{"compound": "CH3C(CH3)NCHCH* dissociation to CH3C(CH3)N* + C2H2* on Ni2Al3(10-11)-Al", "method": "rev-vdW-DF2", "length of the breaking C-N bond in the transition state [Å]": 2.31, "magnitude of the TS imaginary frequency with the slab atoms held fixed [1/cm]": 111, "q_Bader(ads) at the TS [e]": -2.47, "ΔE_ZPE‡ for the forward reaction [eV]": -0.09}